DFT results

Hg₃S₄Sn (100) (I-42m), 12.0-Å-thick slab / DFT (PBEsol) / surface energy γ: 0.27 J/m^2
GaLa₂NiO₆ (C2/m), neutral missing O atom (site 1 of 2), 40-atom host supercell / DFT (PBEsol) / maximum local spin moment: 1.019 Bohr magnetons
InZr₃ (I4/mmm), neutral missing Zr atom (site 2 of 2), 36-atom host supercell / r2SCAN meta-GGA / density of electronic states g(E) within roughly 0.4 eV on either side of the Fermi level: 0.930 states/eV per atom
AgMoPt₂ (P4/mmm) / HSE12s / density of electronic states g(E) within roughly 0.4 eV on either side of the Fermi level: 0.465 states/eV per atom